Within r2SCAN, a vacancy of O next to interstitial H in HfSiO4 (I41/amd) (charge -3) is found to have a Bader charge of Si (one atom 1.4 Å from the defect's centre) of 1.68 e, a Bader charge of Hf (one atom 1.6 Å from the defect's centre) of 1.95 e, a Bader charge of Hf (one atom 2.1 Å from the defect's centre) of 2.35 e, a Bader charge of O (one atom 2.3 Å from the defect's centre) of -1.45 e, a Bader charge of O (one atom 2.5 Å from the defect's centre) of -1.51 e and a Bader charge of O (one atom 2.6 Å from the defect's centre, the lower in value of 2 sorts there) of -1.48 e. Within r2SCAN, a Ga atom (bonded to 5 O; 2.30 Å from the defect) at interstitial H (charge +1; as a hydroxyl; nearest metals Zn at 2.3 Å, Ga at 2.3 Å, Zn at 2.4 Å, Ga at 2.6 Å and Ga at 2.6 Å) in Ga-Zn-O in the amorphous phase (Ga:Zn at. ratio 1:1) (remark: not checked against measurements; a learned potential made the glass; without the cell's charged background, about 0.2 eV higher per unit of positive charge; with the core hole its sign may differ) is found to have an initial-state Ga 1s binding-energy shift (relative to its element's mean in the defect-free film) of -0.34 eV and an initial-state Ga 1s binding-energy shift (relative to the same atom without the defect) of 0.13 eV. Within HSE06 on r2SCAN geometries, a Ga atom (bonded to 4 O; 3.51 Å from the defect) at interstitial H (charge +1; as a hydroxyl; nearest metals Ga at 2.4 Å, Ga at 2.5 Å, Ga at 3.0 Å, Ga at 3.1 Å and Ga at 3.2 Å) in amorphous Ga2O3 (remark: such values missed their lab check; a learned potential made the glass) is found to have a quadrupole coupling C_Q of ⁷¹Ga of 36.8 MHz. Within PBEsol ΔSCF on r2SCAN+rVV10 geometries, a Co atom (in C12H9Co2O6; bonded to 5 C) of reacted dicobalt hexacarbonyl tert-butylacetylene (split into C12H9Co2O6 (on O and Ru) and H (on Ru)) on Ru(0001) with a quarter monolayer of atomic oxygen adsorbed at hcp hollows in a (2×2) arrangement (adsorbate coverage of 0.57 per nm²) (remark: not checked against measurements; other products may be lower; less sure for a transition metal in a compound) is found to have a core-level Co 2p3/2 binding-energy shift (relative to Co bonded to 5 C and Co in gaseous CCTBA, after adding the adsorbate-free surface's work function) of -2.39 eV. the splitting of surface-bound H2O into surface-bound OH and H on the molybdenum (110) surface already carrying 2.3 ethylcyclopentadienyl ligands per square nanometer (lateral cell area: 1.75 nm²) was studied in optB88-vdW//rev-vdW-DF2 (remark: the same calculation in rev-vdW-DF2 missed its lab check on clean surfaces' barriers), where its activation barrier from the adsorbed reactant equals 0.26 eV and its reverse activation barrier from the separately adsorbed products equals 1.84 eV. Within ωB97M-V//r2SCAN+rVV10, the etch reaction ScF3(s) + 3 NH3(g) → Sc(NH2)3(g) + 3 HF(g) of bulk ScF3 (Pm-3m) (remark: only r2SCAN+rVV10 has a lab check's verdict) is found to have an overall reaction energy per atom removed of 7.83 eV. a heterobilayer of PtSSe over PtSe2, stacked AbC CaB, with atomic planes Se, Pt, S from the bottom up in the upper layer (stacking sequence read from the bottom up, capital letters denote anions, lattice-matched by strain) was studied in HSE06-D3(BJ) on r2SCAN+rVV10 geometries (remark: not checked against measurements; sensitive to the layer spacing, which this method didn't relax), where its energy relative to AbC AbC stacking equals 191.06 meV per unit cell. An O atom (bonded to 2 Ga and 1 Zn; 4.00 Å from the defect) at an O vacancy (charge 0; the missing O was bonded to 2 In, 1 Ga and 1 Zn; nearest metals Zn at 1.7 Å, Ga at 1.7 Å, In at 2.4 Å, In at 2.4 Å and Ga at 3.3 Å) in In-Ga-Zn oxide (amorphous, 4:1:1 metal atomic ratio) was studied in LAK on r2SCAN geometries (remark: such values missed their lab check; a learned potential made the glass), where its quadrupole coupling C_Q of ¹⁷O equals 4.72 MHz. Within RPBE ΔSCF on r2SCAN+rVV10 geometries, a Hf atom (in C6H18HfN3; bonded to 3 N, and to Ta of the surface) of the adsorbed product of the step Hf(NMe2)4 → Hf(NMe2)3* + NMe2* on adsorbate-free Ta (110) facet (adsorbate coverage of 0.81 per nm²) (remark: its lab check passed, but had no case like this; its calibration, in a metal, may not carry over; the product may have lower forms; less sure for a transition metal in a compound) is found to have a core-level Hf 4f7/2 binding energy (from the Fermi level, calibrated to one measured line) of 14.81 eV. The Li_Mg-Ga_Mg complex in MgO (charge -1, spin 1/2, about C2v symmetry, nucleus: O with 5 Mg at 2.02 to 2.10 Å, 2.34 Å from the atom with the most spin, mean of 2 alike) was studied in DD-PBE0 on HSE06 geometries (remark: this charge is never the stable one), where its isotropic ¹⁷O hyperfine coupling a equals -130 MHz, its axial ¹⁷O hyperfine coupling b (A∥ = a + 2b) equals -11.9 MHz, its quadrupole coupling eQVzz/h of ¹⁷O equals -0.13 MHz and its net spin on the atom (in its Voronoi cell) equals 0.086 electrons. Within r2SCAN, vacancy-assisted Fe migration in hexagonal B2Hf (P6/mmm, hexagonal) (at a Hf lattice site with a paired Hf vacancy, rich limits bounded by the pure elements or by spontaneously forming vacancies, no competing compounds included) (remark: this method missed its lab check; may not be converged with the cell's size; an upper bound; diffusion in real samples may be far faster) is found to have an activation energy of diffusion with equilibrium vacancies (Hf-rich) of 9.77 eV and an activation energy of diffusion with equilibrium vacancies (B-rich) of 6.56 eV. Within TASK on r2SCAN+rVV10 geometries, a shorted capacitor of wurtzite Al0.67Sc0.33N (0001) between Pt(111) electrodes (8 cation planes thick, ordered alloy with zigzag chains of the rarer cation, fcc Pt strained to fit the film, single domain, with 1/3 O added for each outermost cation at its top interface, polarized toward the top interface) (remark: the same calculation in HSE06 missed its lab check; an interface reacted) is found to have an electron barrier (interface that the polarization points away from) of 2.14 eV, an electron barrier (interface that the polarization points toward) of 1.30 eV, a hole barrier (interface that the polarization points away from) of 1.56 eV and a hole barrier (interface that the polarization points toward) of 2.39 eV.